Calculated properties

AM05 gives celestite (SrSO4) a calculated lowest direct bandgap of 6.19 eV.